Calculated properties

Compound	Space group	System	Functional	Remark	Result
cubic cobalt disilicide	No. 225	random distribution of Ag on the Co sublattice, 2.9 defects per 100 lattice sites, i.e. 9% of the Co sublattice	r²SCAN on PBEsol geometries	-	approximate Co share of the projected DOS at the Fermi level 74 %; approximate Si share of the projected DOS at the Fermi level 23 %; approximate Ag share of the projected DOS at the Fermi level 3 %
Pd at the Σ13 (431)[-111] symmetric tilt grain boundary in bcc Mo	-	one solute per 1.01 nm² of GB, occupying the most loosely packed Mo site	DFT (r2SCAN)	this method missed its lab check	E_seg vs. substitutional solute in bulk Mo (E_seg < 0: segregation favored) -0.57 eV
H-free amorphous silicon oxycarbide (9% C) with one extra Co atom	-	charge +2, Fermi level at the gap centre, ⟨lowest-energy site⟩ averaged over the simulation cells	HSE06 on r²SCAN geometries	not checked against measurements; the glass is a bond-switching model	solution energy relative to a free Co atom -0.74 eV
gaseous MoCl(NCMe)2	-	name: bis(acetonitrile)chloromolybdenum	CCSD(T)//ωB97X-D3(BJ)	not checked against measurements	vertical IE 7.71 eV; vertical first electron affinity 1.14 eV; vertical detachment energy (VDE) of the anion 1.91 eV
H interstitial at the SiO2/Si0.75Ge0.25(110) interface (Si0.75Ge0.25 strained to Si)	-	site in a-SiO2 at 1.3 Å from interface no. 1, bound to 1 O in the +1 state and to 1 Si in the -1 state	TASK	one site in one model; its rebonding leaves an atom further out short of a bond; the same calculation in HSE06 missed its lab check	ε(+1/-1) − E_VBM, Si0.75Ge0.25 0.00 eV
Ga2O3 (amorphous)	-	Ga atom (bonded to 4 O; 2.31 Å from the defect) at an O vacancy with one H 2.1 Å away (charge -1; as H on metal; the missing O was bonded to 3 Ga; the metals nearest to the vacant site are Ga at 1.4 Å, Ga at 1.6 Å, Ga at 2.2 Å, Ga at 3.2 Å and Ga at 3.6 Å)	DFT (r2SCAN)	such values missed their lab check; a learned potential made the glass; metals trap two of the electrons	⁷¹Ga quadrupole coupling C_Q (eQV_zz/h) -17.4 MHz; quadrupolar asymmetry parameter ηQ 0.74
Ru(CO)5 adsorbed on Ru(0001) precovered with 3.8 CO per nm²	-	1.59 nm² cell	r²SCAN+rVV10//rev-vdW-DF2	the same calculation in rev-vdW-DF2 missed its lab check on clean surfaces; a ligand is bound by another atom than usual; it may split as it lands; an adsorbed state may be short-lived	ΔΔE_ads vs. clean surface (positive = weaker binding) 0.38 eV
amorphous oxide of In and Zn in the atomic ratio 1:2	-	O atom (bonded to 1 In and 3 Zn; 2.93 Å from the defect) at interstitial H (charge -1; as H on metal; nearest metals Zn at 1.8 Å, In at 1.9 Å, In at 2.3 Å, Zn at 2.8 Å and Zn at 3.2 Å)	LAK on r²SCAN geometries	such values missed their lab check; a learned potential made the glass; usually not the lowest form at this charge; includes a lasting rearrangement of the glass; the sign means little, as η is near 1	¹⁷O NMR quadrupolar coupling parameter C_Q -1.17 MHz
short-circuited stack of SrO-terminated SrRuO3(001) bottom electrode, tetragonal P4mm BaTiO3 (001) film and Ag(001) top electrode	-	film 17 cation planes thick, TiO2-terminated, cubic perovskite SrRuO3 and fcc Ag both strained to fit the film, abrupt interfaces and a single domain, polarized downward, reached by spontaneous polarization reversal from up	PBEsol on r²SCAN+rVV10 geometries	not checked against measurements; sensitive to spin; carriers spilled into the film in r2SCAN+rVV10, so barriers and fields reflect a pinned band edge, not the interface	electric field in the film perpendicular to the interfaces (positive in the polarisation direction) 0.2 MV/cm
interstitial O atom in the vicinity of the a-HfO2/a-InGaZn4O7 interface	-	depth 0.1 Å in amorphous InGaZn4O7 measured from interface 2, 2 O bonds in the +2 charge state, 1 Ga + 1 Hf + 1 Zn bonds in the -2 charge state	hybrid DFT (HSE06)	one site in one model; this method missed its lab check	U_eff (q = +1) 1.32 eV; U_eff (q = 0) 0.60 eV
β-trisilicon tetranitride	-	hafnium-boron pair (Hf_{Si}–B_{Si}), 0 charge state, S = 1/2, symmetry close to Cs	PBEsol on HSE06 geometries	-	total spin population on the B atoms -0.01 electrons; total spin population on the Hf atoms 0.00 electrons; total spin population on the N atoms 0.99 electrons; total spin population on the Si atoms 0.02 electrons
Ni(EtCp) adsorbed on Al-terminated NiAl(100)	-	-	RPBE//rev-vdW-DF2	the same calculation in rev-vdW-DF2 missed its lab check	ΔEf (vs. Ni(s), CH4(g), H2(g)) 6.27 eV
4H-carborundum	No. 186	boron-boron pair (B_{Si}–B_{Si}), 4H polytype, charge -1, C1 symmetry, local vibrational mode: the 3rd highest of 5, mostly of atoms other than the defect's B and B, in a phonon gap	DFT (r2SCAN)	its lab check passed, but had no case like this	harmonic vibrational wavenumber 702 cm^-1; vibrational frequency in the harmonic approximation with boron-10 substituted for both of the defect's boron-11 atoms 705 cm^-1
product adduct in the gas-phase ligand-exchange reaction of In(CH3)Cl2 with Al(CH3)3 to give In(CH3)2Cl and Al(CH3)2Cl	-	total electron spin 0	ωB97X-D3(BJ)	-	distance between the In and Cl atoms whose bond is broken in the reaction 2.57 angstrom; Mayer bond index of the In-Cl bond that the reaction cleaves 0.43; distance between the Al and C atoms whose bond is broken in the reaction 4.19 angstrom; Mayer bond index of the Al-C bond that the reaction cleaves 0.00; In–C distance (bond formed in the reaction) 2.12 angstrom; Mayer bond index of the In-C bond that the reaction creates 1.09
C5H4Et adsorbed on Rh(100)	-	slab cell with a surface area of 1.82 nm²	r²SCAN+rVV10//rev-vdW-DF2	not checked against measurements	adlayer formation energy per adsorbate at 0.6/nm², with gaseous CH4 and H2 as reference states 4.67 eV; adlayer formation energy per adsorbate at 1.1/nm², with gaseous CH4 and H2 as reference states 4.70 eV; adlayer formation energy per adsorbate at 1.7/nm², with gaseous CH4 and H2 as reference states 4.74 eV; adlayer formation energy per adsorbate at 2.2/nm², with gaseous CH4 and H2 as reference states 4.76 eV; adlayer formation energy per adsorbate at 2.8/nm², with gaseous CH4 and H2 as reference states 4.87 eV
amorphous Ga-Zn oxide (Ga:Zn = 1:5)	-	Zn atom (neighbours O at 2.00 and 2.08 Å; H at 1.72 Å; nearest metal Zn at 2.65 Å; 1.62 Å from the defect) at an O vacancy holding one H (charge -1; as H on metal; the missing O was bonded to 4 Zn; nearest metals Zn at 1.6 Å, Zn at 1.8 Å, Zn at 1.8 Å, Zn at 2.5 Å and Zn at 3.4 Å)	LAK ΔSCF on r²SCAN geometries	not checked against measurements; a learned potential made the glass; metals trap two of the electrons, and in HSE06 such forms are almost never as stable as charge +1; without the cell's charged background, about 0.2 eV higher per unit of positive charge	Zn 2p core-level shift (CLS) from the mean Zn binding energy in the pristine film 0.22 eV
SiO2 on Si(001) (model 2)	-	Si dangling bond (backed by three Si, a centre of the Pb family) with added H near the interface, 1.3 Å into the Si from interface 2	HISS	one site in one model; a lower structure may be missing; the same calculation in HSE06 missed its lab check	energy of the passivation reaction with respect to free H2 molecules, for a Fermi level at the center of the Si bandgap (negative values exothermic) -1.19 eV
a-InGaZnO (In:Ga:Zn = 2:1:3)	-	O atom (bonded to 2 In and 1 Zn; 3.32 Å from the defect) at an O vacancy holding one H (charge +1; as H on metal; the missing O was bonded to 2 In and 2 Zn; nearest metals Zn at 2.0 Å, In at 2.1 Å, In at 2.4 Å, Zn at 2.5 Å and Zn at 3.5 Å)	LAK on r²SCAN geometries	such values missed their lab check; a learned potential made the glass	¹⁷O NMR quadrupolar coupling parameter C_Q 5.11 MHz
amorphous InGaZnO4	-	O atom (neighbours Ga at 1.87 Å (which has 5 O), In at 1.99 Å (5 O), In at 2.17 Å (6 O); 2.56 Å from the defect) at an O vacancy (charge +2; the missing O was bonded to 2 In and 2 Ga; nearest metals In at 2.2 Å, Ga at 2.3 Å, Ga at 2.4 Å, In at 2.7 Å and Ga at 3.3 Å)	LAK ΔSCF on r²SCAN geometries	not checked against measurements; a learned potential made the glass; without the cell's charged background, about 0.2 eV higher per unit of positive charge	O 1s core-level shift (CLS) from the mean O binding energy in the pristine film -0.23 eV
gaseous Zr(OEt)	-	name: ethoxozirconium	binary-encounter-Bethe (BEB) theory on G0W0 levels//ωB97X-D3(BJ)	not checked against measurements	electron-impact TICS at 8 eV 1.72 Å²; electron-impact TICS at 10 eV 3.29 Å²; electron-impact TICS at 12 eV 4.56 Å²; electron-impact TICS at 15 eV 6.37 Å²; electron-impact TICS at 20 eV 9.13 Å²; electron-impact TICS at 30 eV 12.4 Å²
F-doped amorphous In-Ga-O (one F_O, In:Ga = 1:5)	-	mean over 9 sites with 2 Ga around the defect's anion, Fermi level at the conduction band minimum, against ½F2 and ½O2	hybrid DFT (HSE06)	a learned potential made the glass; not checked against measurements	defect formation energy E^f[X^q] for q = +1 -0.32 eV
amorphous oxide of Ga and Zn in the atomic ratio 5:1	-	Ga atom (with a share of the trapped electrons; neighbours O at 1.90, 1.91 and 1.91 Å; nearest metal Ga at 2.47 Å; 1.51 Å from the defect) at an O vacancy with one H 2.8 Å away (charge -1; as H on metal; the missing O was bonded to 3 Ga; the metals nearest to the vacant site are Ga at 1.5 Å, Ga at 1.6 Å, Ga at 2.3 Å, Ga at 2.9 Å and Ga at 3.1 Å)	HSE06 on r²SCAN geometries	such values missed their lab check; a learned potential made the glass; metals trap two of the electrons	⁷¹Ga quadrupole coupling C_Q (eQV_zz/h) -18.7 MHz; quadrupolar asymmetry parameter ηQ 0.25
clean Ge(100)-p(2×2) with buckled dimers	-	W atom (in C5O5W; bonded to 5 C, and to Ge of the surface) of reacted W(CO)6 (split into C5O5W (on Ge) and CO (on Ge)), coverage 0.78 × 10¹⁴ cm⁻²	r²SCAN ΔSCF on r²SCAN+rVV10 geometries	its lab check passed, but had no case like this; its calibration, in a metal, may not carry over; other products may be lower; less sure for a transition metal in a compound	W 4f7/2 core ionization energy (relative to the vacuum level of the surface with no adsorbate, calibrated using one experimental peak) 35.89 eV
a-InGaZnO (In:Ga:Zn = 1:3:6)	-	hydroxyl's O at interstitial H (charge -1; with two electrons trapped on metals)	HSE06 ΔSCF on r²SCAN geometries	a learned potential made the glass; some sites may ionize in a larger cell; some sites include a lasting rearrangement of the glass; most sites are probably less stable than at charge +1	site-to-site variation (1σ) in the O 1s core-level shift across 32 sites 0.60 eV